[PET-OMat-S (machine-learned potential)] rhombohedral GaAlS3 [R3c, No. 161]: bulk modulus = 89 GPa